Simulation summary

* a-InGaZnO4 at a low density of 4.75 g/cm³, In atom (bonded to 5 O; to 6 O without the defect; 2.72 Å from the defect) at an O vacancy holding one H (charge +1; as H on metal; the missing O was bonded to 2 In and 1 Ga; nearest metals Ga at 1.8 Å, In at 2.3 Å, In at 2.7 Å, Zn at 3.2 Å and In at 3.5 Å): HSE06 on r²SCAN geometries (remark: such values missed their lab check, which had only other elements; a learned potential made the glass) ¹¹⁵In NMR quadrupolar coupling parameter C_Q 327 MHz